Simulation summary

compound & space group & case & theory & strain energy [meV/atom] & mean in-plane stress (negative in compression) [GPa] \\
\hline
InGa5Sb6 & R3 & +2% biaxial strain in the (0001) plane & PBEsol & 8.018 & 2.027 \\
CrNb$_5$ & Cmmm, no. 65 & -2.4% biaxial strain in the (010) plane & SevenNet-l3i5 (machine-learned potential) & 10.53 & -3.880 \\